Computed values

Fe adatom on free-standing O-doped 1H-MoS2 monolayer (one upper-face S replaced by O), where it lands from above, in a periodic sheet of 81 atoms by HSE06+rVV10 on r²SCAN+rVV10 geometries => E_HOMO vs. vacuum level on the side with the atom -4.78 eV, bottom empty electronic level, measured from the vacuum level on the side where the atom sits -4.05 eV
one Cr atom on free-standing monolayer 1T-PtS2 with two S vacancies, one in each face and as close as they can be, where it lands, in a periodic sheet of 46 atoms by HSE06+rVV10 on r²SCAN+rVV10 geometries => E_HOMO vs. vacuum level on the side with the atom -5.98 eV, bottom empty electronic level, measured from the vacuum level on the side where the atom sits -5.12 eV
Co adatom on freestanding h-BN monolayer with a B vacancy, biaxially stretched by 4%, where it lands, in a periodic sheet of 71 atoms by HSE06+rVV10 on r²SCAN+rVV10 geometries => E_HOMO vs. vacuum level on the side with the atom -6.68 eV, bottom empty electronic level, measured from the vacuum level on the side where the atom sits -3.43 eV
one Ir atom on free-standing monolayer 1H-MoS2 with a 21.8° tilt boundary of pentagons and heptagons, with S-S bonds, where it lands, in a periodic sheet of 120 atoms by HSE06+rVV10 on r²SCAN+rVV10 geometries (remark: the cell has a second, opposite boundary) => E_HOMO vs. vacuum level on the side with the atom -5.80 eV, bottom empty electronic level, measured from the vacuum level on the side where the atom sits -5.42 eV
single V atom on freestanding monolayer 1H-MoS2 with one Mo and three adjacent S atoms removed from the upper face, where it lands from above, in a periodic sheet of 77 atoms by r²SCAN+rVV10 => E_HOMO vs. vacuum level on the side with the atom -5.86 eV, bottom empty electronic level, measured from the vacuum level on the side where the atom sits -5.26 eV
single Ta atom on Se-deficient freestanding monolayer 1T-HfSe2, one Se atom removed from the top surface, where it lands from above, in a periodic sheet of 47 atoms by HSE06+rVV10 on r²SCAN+rVV10 geometries => E_HOMO vs. vacuum level on the side with the atom -5.31 eV, bottom empty electronic level, measured from the vacuum level on the side where the atom sits -4.56 eV
one Zn atom on free-standing monolayer 1H-MoS2 with Nb in place of one Mo, where it lands, in a periodic sheet of 81 atoms by HSE06+rVV10 on r²SCAN+rVV10 geometries => E_HOMO vs. vacuum level on the side with the atom -5.75 eV, bottom empty electronic level, measured from the vacuum level on the side where the atom sits -4.42 eV
single Co atom on freestanding 1H-WSe2 monolayer with one Se vacancy in the top Se layer, where it lands from above, in a periodic sheet of 80 atoms by HSE06+rVV10 on r²SCAN+rVV10 geometries => E_HOMO vs. vacuum level on the side with the atom -5.31 eV, bottom empty electronic level, measured from the vacuum level on the side where the atom sits -3.86 eV
lone Pd atom on a substrate-free pristine 1T-ZrS2 single layer, where it lands, in a periodic sheet of 48 atoms by r²SCAN+rVV10 => E_HOMO vs. vacuum level on the side with the atom -6.35 eV, bottom empty electronic level, measured from the vacuum level on the side where the atom sits -5.09 eV
one Nb atom on a free-standing 1H-MoSe2 sheet with an isolated Mo vacancy, where it lands, in a periodic sheet of 80 atoms by HSE06+rVV10 on r²SCAN+rVV10 geometries => E_HOMO vs. vacuum level on the side with the atom -5.80 eV, bottom empty electronic level, measured from the vacuum level on the side where the atom sits -5.41 eV
one Ni atom on free-standing pristine monolayer 1H-WSe2, where it lands, in a periodic sheet of 81 atoms by HSE06+rVV10 on r²SCAN+rVV10 geometries => E_HOMO vs. vacuum level on the side with the atom -5.48 eV, bottom empty electronic level, measured from the vacuum level on the side where the atom sits -3.42 eV
Cd single atom on suspended monolayer h-BN with a single V_B defect, where it lands, in a periodic sheet of 71 atoms by r²SCAN+rVV10 => E_HOMO vs. vacuum level on the side with the atom -4.99 eV, bottom empty electronic level, measured from the vacuum level on the side where the atom sits -4.65 eV
single Cr atom on freestanding h-BN monolayer with a 21.8° tilt grain boundary of pentagon-heptagon (5-7) pairs containing B-B bonds, where it lands from above, in a periodic sheet of 96 atoms by r²SCAN+rVV10 (remark: the cell has a second, opposite boundary) => E_HOMO vs. vacuum level on the side with the atom -4.11 eV, bottom empty electronic level, measured from the vacuum level on the side where the atom sits -2.37 eV
K adatom on a free-standing InSe monolayer containing a single top-layer Se vacancy, where it lands from above, in a periodic sheet of 63 atoms by r²SCAN+rVV10 => E_HOMO vs. vacuum level on the side with the atom -4.06 eV, bottom empty electronic level, measured from the vacuum level on the side where the atom sits -3.58 eV
one Ru atom on free-standing monolayer h-BN with a 21.8° tilt boundary of pentagons and heptagons, with N-N bonds, where it lands from above, in a periodic sheet of 96 atoms by r²SCAN+rVV10 (remark: the cell has a second, opposite boundary) => E_HOMO vs. vacuum level on the side with the atom -4.19 eV, bottom empty electronic level, measured from the vacuum level on the side where the atom sits -2.84 eV
one Sc atom on defect-free freestanding single-layer GaS, where it lands, in a periodic sheet of 64 atoms by r²SCAN+rVV10 => E_HOMO vs. vacuum level on the side with the atom -3.66 eV, bottom empty electronic level, measured from the vacuum level on the side where the atom sits -3.43 eV
single K atom on S-deficient freestanding monolayer 1T-SnS2, one S atom removed from the top surface, where it lands from above, in a periodic sheet of 47 atoms by HSE06+rVV10 on r²SCAN+rVV10 geometries => E_HOMO vs. vacuum level on the side with the atom -4.89 eV, bottom empty electronic level, measured from the vacuum level on the side where the atom sits -4.24 eV
Al adatom on a free-standing 1T-PtS2 monolayer with a nearest-neighbour S divacancy across the layer, one vacancy in the top and one in the bottom face, where it lands, in a periodic sheet of 46 atoms by HSE06+rVV10 on r²SCAN+rVV10 geometries => E_HOMO vs. vacuum level on the side with the atom -6.12 eV, bottom empty electronic level, measured from the vacuum level on the side where the atom sits -5.55 eV
one Na atom on free-standing monolayer 1H-WSe2 with one Se vacancy in the upper face, where it lands from above, in a periodic sheet of 80 atoms by r²SCAN+rVV10 => E_HOMO vs. vacuum level on the side with the atom -4.25 eV, bottom empty electronic level, measured from the vacuum level on the side where the atom sits -3.61 eV
one Ni atom on free-standing monolayer h-BN with a four-atom hole (one N and its three neighbours), where it lands, in a periodic sheet of 68 atoms by HSE06+rVV10 on r²SCAN+rVV10 geometries => E_HOMO vs. vacuum level on the side with the atom -6.52 eV, bottom empty electronic level, measured from the vacuum level on the side where the atom sits -5.00 eV
Rh single atom + V_Te(top) + V_Te(bottom), same column, in free-standing 1H-MoTe2 monolayer, where it lands, in a periodic sheet of 61 atoms by HSE06+rVV10 on r²SCAN+rVV10 geometries => E_HOMO vs. vacuum level on the side with the atom -5.23 eV, bottom empty electronic level, measured from the vacuum level on the side where the atom sits -3.83 eV
one Cu atom on free-standing monolayer 1H-MoS2 with one S vacancy in the top face, under 4% biaxial tensile strain, where it lands from above, in a periodic sheet of 80 atoms by r²SCAN+rVV10 => E_HOMO vs. vacuum level on the side with the atom -5.54 eV, bottom empty electronic level, measured from the vacuum level on the side where the atom sits -5.19 eV
one Cr atom on free-standing monolayer 1T-ZrS2 with two S vacancies, one in each face and as close as they can be, where it lands, in a periodic sheet of 46 atoms by HSE06+rVV10 on r²SCAN+rVV10 geometries (remark: the spin state depends on the k-mesh) => E_HOMO vs. vacuum level on the side with the atom -5.12 eV, bottom empty electronic level, measured from the vacuum level on the side where the atom sits -4.78 eV
one Ni atom on free-standing monolayer 1H-MoS2 with one S vacancy in the upper face, at 4% biaxial tension, where it lands from above, in a periodic sheet of 80 atoms by r²SCAN+rVV10 => E_HOMO vs. vacuum level on the side with the atom -5.75 eV, bottom empty electronic level, measured from the vacuum level on the side where the atom sits -5.00 eV